BaAu<sub>2</sub>SnS<sub>4</sub> (I222)
functional: PET-OMat-S (machine-learned potential)
cell volume per atom: 27.7 Å^3/atom